HSE06 run on cubic ordered Mg0.75Hg0.25Te (space group No. 215), 8 GPa finished: cell volume per atom = 29 A^3/atom
r2SCAN+rVV10 run on rhombohedral GaRhCaSr (space group No. 160) finished: cell volume per atom = 30 A^3/atom